Compound	Space group	System	Functional	Remark	Result
Zn₂SnO₄ (P₄₁₂₂) with F at 3.1×10²¹ cm⁻³ on 6.25% of O sites	-	neutral dopants in a periodic supercell, site with 3 Zn and 1 Sn neighbours, lattice fixed at the undoped host's r2SCAN values, site symmetry 1, without spin-orbit coupling	TASK on r2SCAN geometries	not checked against measurements; another form is close in energy, and other methods may prefer it	VBM shift upon doping, with host-core alignment -0.046 eV; band-unfolding weight of the VBM state 83 %; F-projected weight of the valence-band edge 0.0 %; change in CBM energy due to doping, with the host atom cores as reference -0.313 eV; retained spectral weight at the conduction band minimum (CBM) 98 %; fraction of the conduction band edge state on fluorine 1.7 %
metathesis reaction GeH₂Cl₂ + AlH₃ → GeH₃Cl + AlH₂Cl in the gas phase	-	-	r2SCAN-D4//ωB97X-D3(BJ)	not checked against measurements	H(TS) − H(separated reactants) at 298 K on the singlet (S = 0) surface -26.9 kJ/mol
niobium mononitride	P-6m2	tin atom occupying a nitrogen lattice site, Δμi ≤ 0 and vacancy E_f ≥ 0 as the only bounds on the rich limits, no limits from other compounds	PBEsol on r2SCAN geometries	not checked against measurements	heat of solution of bulk tin at the Nb-rich limit 8.49 eV; heat of solution of bulk tin at the N-rich limit 11.16 eV
Si-Si bond-breaking attack of HF₂⁻(aq) on the Si(SiH₃)(OH)₂-SiH₃ cluster model of silicon	-	with 6 extra explicit water molecules and 1 M etchant, via an associative route	LC-ωPBE-D3(BJ)/SMD//B3LYP-D4	this method missed its lab check	G(product complex) − G(separated reactants) at 25 °C -94.9 kJ/mol
surface dissociation step CH₂NH₂* + * → CH₂NH* + H* on Si/Ti-terminated Ti₅Si₃(0001)	-	-	harmonic transition-state theory on r2SCAN+rVV10//rev-vdW-DF2	the same calculation in rev-vdW-DF2 missed its lab check on barriers; run without spin, with rev-vdW-DF2's change with spin added; the program warned about an electronic state	log10(kf/s⁻¹) at 200 °C 1.3; log10(kf/s⁻¹) at 300 °C 3.4; log10(kf/s⁻¹) at 400 °C 4.9; log10 kb (s⁻¹ per site, unit coverages) at 300 °C -6.2
elementary step Al(CH₃)₃* → Al(CH₃)₂* + CH₃* over Al/Cu-terminated CuAl₂(101) (θ phase)	-	-	harmonic transition-state theory on RPBE//rev-vdW-DF2	it probably has a faster way to split	log10(kf/s⁻¹) at 200 °C 12.7; log10(kf/s⁻¹) at 300 °C 12.7; log10(kf/s⁻¹) at 400 °C 12.7; log10 kb (s⁻¹ per site, unit coverages) at 300 °C 7.5; log10 of the reaction probability per gas-surface collision at 300 °C -4.8
zinc blende AlN with In on 12.5% of the cation sites and Y on 12.5% of the cation sites	-	stress-free, one quasi-random Al36In6Y6N48 cell	HSE06 on r2SCAN+rVV10 geometries	not checked against measurements	relative energy with respect to the wurtzite phase 62.3 meV per formula unit
amorphous ternary oxide containing indium and zinc in a mole ratio of 1 to 2	-	O atom (bonded to 1 In and 3 Zn; 2.81 Å from the defect) at an O vacancy holding one H (charge +1; as H on metal; the missing O was bonded to 4 Zn; nearest metals Zn at 1.8 Å, Zn at 1.8 Å, Zn at 2.0 Å, Zn at 2.4 Å and Zn at 3.1 Å)	DFT (r2SCAN)	such values missed their lab check; a learned potential made the glass	nuclear quadrupole coupling constant C_Q of ¹⁷O 2.88 MHz; EFG asymmetry parameter η 0.55
the reaction SiH3Cl* → SiH3* + Cl* on Si-terminated tetragonal WSi2(112) precovered with 6.4 Br per nm²	-	1.24 nm² cell	harmonic transition-state theory on rev-vdW-DF2	this method missed its lab check on clean surfaces' barriers; the layer has a lower arrangement that the search missed; the surface itself rearranges; the layer rearranges into a higher form than its reference, and a lower one may exist	log10(sr) at 300 °C, with sr the reactive sticking coefficient without blocking by the layer -16.2
periclase (magnesia)	-	rhenium atom occupying a magnesium lattice site, net charge -1 per defect, number density 1 x 10^20/cm^3, scattering by free charge carriers excluded	r2SCAN + T-matrix and Boltzmann transport	this method missed its lab check on dopants that give free carriers; the defect's scattering is probably a little low	phonon thermal conductivity kph at 300 K for a Casimir length of 20 nm 15.0 W/(m K); phonon thermal conductivity kph at 300 K for a Casimir length of 100 nm 21.2 W/(m K); phonon thermal conductivity kph at 300 K for a Casimir length of 1000 nm 26.4 W/(m K)
amorphous ternary oxide containing indium and zinc in a mole ratio of 5 to 1	-	In atom (with a share of the trapped electrons; neighbours O at 2.06, 2.06, 2.15 and 2.41 Å; nearest metal In at 2.83 Å; 4.22 Å from the defect) at interstitial H (charge -1; as a hydroxyl; nearest metals In at 2.6 Å, In at 3.0 Å, In at 3.0 Å, In at 3.3 Å and In at 3.3 Å)	HSE06 ΔSCF on r2SCAN geometries	not checked against measurements; a learned potential made the glass; the structure isn't a minimum in HSE06; it may ionize in a larger cell; metals trap two of the electrons, and in HSE06 such forms are almost never as stable as charge +1; includes a lasting rearrangement of the glass; without the cell's charged background, about 0.2 eV higher per unit of positive charge	ΔEB(In 3d) with respect to the pristine-film In average -0.66 eV
clean Si(001)-2×1	-	band of the Si-H stretch of SiH bonded to B, two Si and Sn (one mode per cell) at the reacting site after the step BH3(g) → BH2* + H* (at the two atoms of one dimer (bare Si and bare Sn)), 2.4 nm² cell	DFT (PBEsol)	not checked against measurements; the product may have lower forms; rough, from few k-points	in-plane infrared intensity Ix + Iy per cell 140 km/mol
cubic diamond (carbon)	-	complex formed by magnesium at a substitutional site and beryllium at a substitutional site, charge 0, spin 1, about C3v symmetry, nucleus: C with 3 C at 1.49 to 1.51 Å and 1 Mg at 2.00 Å, with the most spin, mean of 3 alike	hybrid DFT (HSE06)	-	A_iso(¹³C) 57.2 MHz; axial component b of the carbon-13 hyperfine tensor (A∥ = a + 2b) 25.7 MHz; N↑ − N↓ in the atom's Voronoi cell 0.440 electrons; s-orbital spin population in the atom's PAW sphere 0.025 electrons; p-orbital spin population in the atom's PAW sphere 0.279 electrons
Mo((CH₃)₃CN)2Cl₂* -> Mo(CH₃C(CH₂)(CH₃)N)((CH₃)₃CN)Cl₂* + H* on Mo(110) with 14.3×10¹⁴ Zn cm⁻² preadsorbed	-	simulation cell of 1.75 nm² in the surface plane	harmonic transition-state theory on optB88-vdW//rev-vdW-DF2	the same calculation in rev-vdW-DF2 missed its lab check on clean surfaces' barriers; may be too fast, as any rise to the separated fragments isn't counted	log10 of the reaction probability per gas-surface collision at 300 °C -7.2
GaAs (F-43m) at a substitutional Ca doping level of 6.9×10²⁰ cm⁻³ (Ga-site dopant fraction x = 3.12%)	-	periodically repeated neutral dopants, lattice constants fixed at the undoped r2SCAN values, no SOC	DFT (r2SCAN)	not checked against measurements	unfolded-band spectral weight at kF 68 %; projection of the band onto Ca atoms at the Fermi surface 4.1 %; wavefunction weight of the undoped band on the replaced atom at kF 0.9 %
rupture of the Al-N linkage in the AlF₂(H₂O)-NHAl(OH)₂(H₂O) cluster (a model of AlN) by H₂O₂ with its O-O bond intact, in water	-	with 3 more explicit water molecules and 1 mol dm⁻³ etchant, entering group attaches to the metal first, not the most favourable route found	PBE0-D3(BJ)/SMD//B3LYP-D4	this method missed its lab check; rough, as a constrained structure stands in for a saddle; the metal has fewer neighbors than in many solids, so may react far more easily than its film; the metal may hold too few waters; ωB97M-V's barriers on metals are below measured ones; forms with a further bridge, which can be much lower, were left out	activation free energy at 25 °C (largest rise from the reactants or any earlier minimum) 62.4 kJ/mol